DFT results

According to rev-vdW-DF2, CH₃C adsorbed on the Rh(211) surface has a minimum adsorbate–surface C–Rh distance of 1.97 Å, a C-C bond length of the adsorbed species of 1.50 Å and a carbon–hydrogen bond length in the adsorbate of 1.10 Å.